Cd₅SSe₄ (#82) by HSE => calculated smallest valence-to-conduction band gap at the same k-point 1.577 eV